{"compound": "ordered Hg0.2Cd0.8S0.4Se0.6", "space_group": "R3m, no. 160", "method": "PBEsol+D3", "enthalpy of formation [eV per atom]": -0.52}